Ba16GeO17 (P21/m)
functional: r2SCAN+rVV10
net magnetic moment: 0.0 μB per atom

AgGaSi2As4 (I-4)
functional: HSE06
computed least direct gap: 0.90 eV
computed band gap with spin-orbit coupling: 0.82 eV

AsSF (P212121), (012) surface
functional: r2SCAN+rVV10
surface energy: 0.3 J/m²

Be2Al3BS8 (P-4)
functional: r²SCAN
formation energy: -1.1 eV per atom

rock-salt barium polonide, temperature: 300
functional: r²SCAN
lattice thermal conductivity along c at 300 K by the Boltzmann equation in r2SCAN: 5.59 W/(m K)

indium(I) bromide (Cmcm), (010)-oriented surface
functional: r²SCAN
surface energy: 0.1 J/m²

Cu2In3Sn (Fmm2)
functional: r²SCAN
bulk modulus: 74 GPa

Cu2In2O5 (Pna21)
functional: r2SCAN+U with the gap of HSE06, with independent particles
film's extinction coefficient k at 365 nm: 0.15
film's refractive index n at 365 nm: 2.48